a-In-Ga-O (cation ratio In:Ga = 1:5), O atom (bonded to 3 Ga; 2.64 Å from the defect) at interstitial H (charge +1; as a hydroxyl; nearest metals Ga at 2.4 Å, Ga at 2.5 Å, Ga at 2.7 Å, Ga at 2.7 Å and In at 3.5 Å) / LAK on r2SCAN geometries (remark: such values missed their lab check; a learned potential made the glass; includes a lasting rearrangement of the glass) / electric quadrupole coupling constant C_Q of the O-17 nucleus: 4.81 MHz
a-In-Zn-O (cation ratio In:Zn = 1:3), O atom (bonded to 3 In and 1 Zn; 2.92 Å from the defect) at an O vacancy (charge 0; the missing O was bonded to 4 Zn; nearest metals Zn at 1.2 Å, Zn at 1.5 Å, Zn at 2.6 Å, Zn at 3.0 Å and Zn at 3.0 Å) / HSE06 on r2SCAN geometries (remark: such values missed their lab check; a learned potential made the glass; it may ionize in a larger cell; includes a lasting rearrangement of the glass) / electric quadrupole coupling constant C_Q of the O-17 nucleus: 3.36 MHz
a-In-Ga-O (cation ratio In:Ga = 3:1), O atom (bonded to 4 In; 3.55 Å from the defect) at an O vacancy (charge +2; the missing O was bonded to 3 In and 1 Ga; nearest metals In at 2.0 Å, In at 2.0 Å, Ga at 2.2 Å, In at 2.6 Å and Ga at 3.7 Å) / HSE06 on r2SCAN geometries (remark: such values missed their lab check; a learned potential made the glass) / electric quadrupole coupling constant C_Q of the O-17 nucleus: -3.56 MHz
amorphous In-Ga-Zn oxide (In:Ga:Zn = 2:3:1), O atom (bonded to 2 In and 1 Ga at 1.86 to 2.14 Å) (the highest in coupling of 3 such), defect-free, quenched sample 3 / HSE06 on r2SCAN geometries (remark: such values missed their lab check; a learned potential made the glass) / electric quadrupole coupling constant C_Q of the O-17 nucleus: 5.27 MHz
a-In-Zn-O (cation ratio In:Zn = 2:1), O atom (of a hydroxyl; neighbours Zn at 2.00 Å (which has 4 O), In at 2.32 Å (6 O), In at 2.46 Å (6 O); H at 0.969 Å; 0.97 Å from the defect) at an O vacancy holding two H (charge +2; as one H on metal and a hydroxyl; the missing O was bonded to 1 In and 2 Zn; nearest metals Zn at 1.7 Å, In at 2.1 Å, Zn at 2.5 Å, In at 3.4 Å and In at 3.5 Å) / HSE06 on r2SCAN geometries (remark: such values missed their lab check; a learned potential made the glass) / electric quadrupole coupling constant C_Q of the O-17 nucleus: -6.16 MHz / EFG tensor asymmetry: 0.44
amorphous In-Ga-Zn-O (In:Ga:Zn = 1:1:4), O atom (bonded to 1 In, 1 Ga and 1 Zn; 2.59 Å from the defect) at interstitial H (charge -1; as H on metal; nearest metals In at 1.8 Å, In at 2.1 Å, Zn at 2.2 Å, Zn at 2.4 Å and Zn at 3.2 Å) / r2SCAN (remark: such values missed their lab check; a learned potential made the glass; usually not the lowest form at this charge) / electric quadrupole coupling constant C_Q of the O-17 nucleus: 3.86 MHz / EFG tensor asymmetry: 0.43
amorphous In-Zn oxide (In:Zn = 1:2), O atom (bonded to 4 Zn; 1.80 Å from the defect) at interstitial H (charge -1; as a hydroxyl; nearest metals Zn at 2.2 Å, Zn at 2.2 Å, Zn at 2.6 Å, In at 2.7 Å and In at 2.9 Å) / LAK on r2SCAN geometries (remark: such values missed their lab check; a learned potential made the glass; it may ionize in a larger cell; metals trap two of the electrons, and in HSE06 such forms are almost never as stable as charge +1; the sign means little, as η is near 1) / electric quadrupole coupling constant C_Q of the O-17 nucleus: 2.91 MHz
a-Ga-Zn-O (cation ratio Ga:Zn = 2:1), O atom (bonded to 2 Ga and 1 Zn; 2.48 Å from the defect) at an O vacancy holding one H (charge -1; as H on metal; the missing O was bonded to 2 Ga and 2 Zn; nearest metals Ga at 1.8 Å, Zn at 2.1 Å, Zn at 2.1 Å, Ga at 2.4 Å and Ga at 3.3 Å) / HSE06 on r2SCAN geometries (remark: such values missed their lab check; a learned potential made the glass; metals trap two of the electrons; includes a lasting rearrangement of the glass) / electric quadrupole coupling constant C_Q of the O-17 nucleus: 5.60 MHz
amorphous In-Ga-Zn-O (In:Ga:Zn = 2:1:3), O atom (bonded to 1 In and 2 Zn; 3.66 Å from the defect) at interstitial H (charge +1; as a hydroxyl; nearest metals Zn at 2.3 Å, Zn at 2.5 Å, Zn at 2.5 Å, Zn at 2.6 Å and Ga at 2.8 Å) / HSE06 on r2SCAN geometries (remark: such values missed their lab check; a learned potential made the glass) / electric quadrupole coupling constant C_Q of the O-17 nucleus: 5.61 MHz
a-In-Ga-O (cation ratio In:Ga = 2:1), O atom (neighbours In at 2.10 Å (which has 5 O), In at 2.12 Å (6 O), In at 2.13 Å (5 O), In at 2.56 Å (6 O); 2.59 Å from the defect) at interstitial H (charge -1; as H on metal; nearest metals Ga at 1.5 Å, In at 2.5 Å, Ga at 2.6 Å, Ga at 3.1 Å and In at 3.4 Å) / HSE06 on r2SCAN geometries (remark: such values missed their lab check; a learned potential made the glass; usually not the lowest form at this charge; includes a lasting rearrangement of the glass) / electric quadrupole coupling constant C_Q of the O-17 nucleus: 3.79 MHz / EFG tensor asymmetry: 0.12
a-In-Ga-O (cation ratio In:Ga = 1:2), O atom (bonded to 2 In and 1 Ga; 2.33 Å from the defect) at an O vacancy (charge +2; the missing O was bonded to 2 In and 1 Ga; nearest metals Ga at 2.1 Å, In at 2.2 Å, In at 2.4 Å, Ga at 2.9 Å and Ga at 3.4 Å) / r2SCAN (remark: such values missed their lab check; a learned potential made the glass) / electric quadrupole coupling constant C_Q of the O-17 nucleus: 6.57 MHz / EFG tensor asymmetry: 0.27
amorphous Ga-Zn oxide (Ga:Zn = 1:1), O atom (bonded to 3 Ga and 1 Zn; 3.11 Å from the defect) at an O vacancy (charge 0; the missing O was bonded to 2 Ga and 1 Zn; nearest metals Ga at 1.5 Å, Ga at 1.7 Å, Ga at 3.5 Å, Ga at 3.6 Å and Zn at 3.6 Å) / r2SCAN (remark: such values missed their lab check; a learned potential made the glass; includes a lasting rearrangement of the glass) / electric quadrupole coupling constant C_Q of the O-17 nucleus: 3.99 MHz / EFG tensor asymmetry: 0.86
amorphous In-Ga-Zn oxide (In:Ga:Zn = 1:4:1), O atom (bonded to 1 In and 2 Ga; 3.46 Å from the defect) at interstitial H (charge -1; as a hydroxyl; nearest metals Ga at 2.5 Å, Ga at 2.6 Å, In at 2.8 Å, Ga at 2.8 Å and Ga at 3.6 Å) / r2SCAN (remark: such values missed their lab check; a learned potential made the glass; metals trap two of the electrons, and in HSE06 such forms are almost never as stable as charge +1) / electric quadrupole coupling constant C_Q of the O-17 nucleus: 4.59 MHz / EFG tensor asymmetry: 0.77
a-In-Zn-O (cation ratio In:Zn = 5:1), O atom (bonded to 3 In and 1 Zn at 2.04 to 2.20 Å), defect-free, quenched sample 5 / HSE06 on r2SCAN geometries (remark: such values missed their lab check; a learned potential made the glass) / electric quadrupole coupling constant C_Q of the O-17 nucleus: 1.80 MHz
amorphous Ga-Zn oxide (Ga:Zn = 1:5), O atom (bonded to 1 Ga and 3 Zn at 1.87 to 2.14 Å), defect-free, quenched sample 5 / r2SCAN (remark: such values missed their lab check; a learned potential made the glass) / electric quadrupole coupling constant C_Q of the O-17 nucleus: 2.32 MHz / EFG tensor asymmetry: 0.88
amorphous InGaZnO4 (cooled at 3 K/ps), O atom (bonded to 2 In and 2 Zn; 2.63 Å from the defect) at an O vacancy holding two H (charge +2; as one H on metal and a hydroxyl; the missing O was bonded to 2 In and 2 Zn; nearest metals In at 2.1 Å, In at 2.1 Å, Zn at 2.2 Å, Zn at 2.5 Å and Ga at 3.4 Å) / r2SCAN (remark: such values missed their lab check; a learned potential made the glass; the sign means little, as η is near 1) / electric quadrupole coupling constant C_Q of the O-17 nucleus: 1.59 MHz / EFG tensor asymmetry: 0.92
amorphous In-Ga-Zn oxide (In:Ga:Zn = 3:1:2), O atom (bonded to 3 In and 1 Zn; 3.00 Å from the defect) at an O vacancy holding two H (charge +2; as one H on metal and a hydroxyl; the missing O was bonded to 4 In; nearest metals In at 2.1 Å, In at 2.3 Å, In at 2.3 Å, In at 2.6 Å and Ga at 3.5 Å) / LAK on r2SCAN geometries (remark: such values missed their lab check; a learned potential made the glass; the sign means little, as η is near 1) / electric quadrupole coupling constant C_Q of the O-17 nucleus: 2.26 MHz
amorphous In-Zn oxide (In:Zn = 1:5), O atom (bonded to 1 In and 3 Zn; 3.29 Å from the defect) at an O vacancy (charge 0; the missing O was bonded to 1 In and 3 Zn; nearest metals Zn at 1.7 Å, Zn at 1.7 Å, Zn at 1.7 Å, In at 2.5 Å and In at 3.4 Å) / r2SCAN (remark: such values missed their lab check; a learned potential made the glass) / electric quadrupole coupling constant C_Q of the O-17 nucleus: 2.47 MHz / EFG tensor asymmetry: 0.47
a-Ga-Zn-O (cation ratio Ga:Zn = 5:1), O atom (of a hydroxyl; neighbours Ga at 1.89 Å (which has 4 O), Ga at 1.90 Å (4 O); H at 0.991 Å; 0.99 Å from the defect) at interstitial H (charge +1; as a hydroxyl; nearest metals Ga at 2.4 Å, Ga at 2.5 Å, Ga at 2.7 Å, Ga at 3.1 Å and Ga at 3.4 Å) / r2SCAN (remark: such values missed their lab check; a learned potential made the glass; includes a lasting rearrangement of the glass) / electric quadrupole coupling constant C_Q of the O-17 nucleus: 7.10 MHz / EFG tensor asymmetry: 0.47
amorphous In-Ga-Zn oxide (In:Ga:Zn = 1:3:6), O atom (bonded to 1 Ga and 2 Zn; 2.96 Å from the defect) at an O vacancy (charge 0; the missing O was bonded to 1 Ga and 3 Zn; nearest metals Zn at 1.7 Å, Zn at 1.7 Å, Zn at 1.9 Å, Ga at 2.1 Å and Ga at 3.3 Å) / r2SCAN (remark: such values missed their lab check; a learned potential made the glass) / electric quadrupole coupling constant C_Q of the O-17 nucleus: 5.26 MHz / EFG tensor asymmetry: 0.21
amorphous In-Ga-Zn-O (In:Ga:Zn = 3:1:1), O atom (neighbours Zn at 1.89 Å (which has 4 O), In at 2.19 Å (6 O), In at 2.21 Å (5 O), In at 2.27 Å (5 O); 3.0 Å from the defect) at an O vacancy (charge 0; the missing O was bonded to 3 In and 1 Zn; nearest metals In at 2.0 Å, In at 2.1 Å, Zn at 2.5 Å, In at 2.7 Å and Zn at 2.9 Å) / HSE06 on r2SCAN geometries (remark: such values missed their lab check; a learned potential made the glass; it may ionize in a larger cell; the sign means little, as η is near 1) / electric quadrupole coupling constant C_Q of the O-17 nucleus: 1.83 MHz / EFG tensor asymmetry: 0.93
amorphous In-Ga-Zn-O (In:Ga:Zn = 2:1:2), O atom (bonded to 1 In, 1 Ga and 2 Zn; 3.31 Å from the defect) at an O vacancy with one H 3.5 Å away (charge -1; as H on metal; the missing O was bonded to 2 In and 1 Zn; the metals nearest to the vacant site are In at 1.6 Å, Zn at 1.7 Å, Zn at 1.8 Å, In at 3.6 Å and Zn at 4.0 Å) / LAK on r2SCAN geometries (remark: such values missed their lab check; a learned potential made the glass; metals trap two of the electrons, and in HSE06 such forms are almost never as stable as charge +1) / electric quadrupole coupling constant C_Q of the O-17 nucleus: 2.25 MHz
amorphous In-Ga-Zn-O (In:Ga:Zn = 1:3:2), O atom (bonded to 2 In and 2 Zn at 1.94 to 2.23 Å), defect-free, quenched sample 8 / HSE06 on r2SCAN geometries (remark: such values missed their lab check; a learned potential made the glass) / electric quadrupole coupling constant C_Q of the O-17 nucleus: -1.74 MHz
amorphous In-Ga-Zn-O (In:Ga:Zn = 10:1:1), O atom (bonded to 2 In and 1 Ga at 2.02 to 2.18 Å), defect-free, quenched sample 6 / r2SCAN (remark: such values missed their lab check; a learned potential made the glass) / electric quadrupole coupling constant C_Q of the O-17 nucleus: 4.69 MHz / EFG tensor asymmetry: 0.14